bare W(110), surface W atom (bonded to 10 W, and to O and C of the adsorbate; 0.1 Å above the adsorbate-free surface's top heavy atom; one of 3 alike) beside the adsorbed product of the step Ni(CO)4 → Ni(CO)3* + CO*, coverage 0.88 per nm²
functional: r2SCAN+rVV10
remark: the product may have lower forms
shortest bond length W-W: 2.72 Å
longest bond length W-W: 3.18 Å
bond length W-O (to the adsorbate): 2.23 Å
bond length W-C (to the adsorbate): 2.30 Å